First-principles data

Within DD-r²SCAN, the point defect P<sub>Al</sub> in wurtzite AlN (charge-state-specific ground-state geometry) (remark: not checked against measurements) is found to have a minimum principal component of the elastic dipole tensor, charge state -2, Fermi level at the valence band maximum (positive for expansion) of 10.5 eV, a median eigenvalue of P<sub>ij</sub> for q = -2 and E<sub>F</sub> = E<sub>v</sub> (positive = lattice expansion) of 13.4 eV and a maximum principal elastic dipole, charge -2, E<sub>F</sub> − E<sub>VBM</sub> = 0 (positive for expansion) of 24.7 eV.

A Ga atom (neighbours O at 1.85, 1.86 and 1.90 Å; nearest metal Ga at 2.87 Å; 1.68 Å from the defect) with the most spin in its sphere at an O vacancy (charge +1; the missing O was bonded to 3 Ga; nearest metals Ga at 1.7 Å, Ga at 2.0 Å, Ga at 2.3 Å, Ga at 3.1 Å and Ga at 3.6 Å) in amorphous Ga<sub>2</sub>O<sub>3</sub> was studied in HSE06 on r²SCAN geometries (remark: not checked against measurements; a learned potential made the glass; this method's Ga and In couplings were 30 to 70% too small in two measured radicals; the isotropic part lacks core polarization; this form is never the stable one in HSE06), where its ⁶⁹Ga isotropic HFC constant equals 1956 MHz, its principal ⁶⁹Ga hyperfine coupling constant of smallest magnitude equals 1886 MHz, its ⁶⁹Ga hyperfine principal value (intermediate in magnitude) equals 1893 MHz and its largest-magnitude ⁶⁹Ga A-tensor principal component equals 2090 MHz.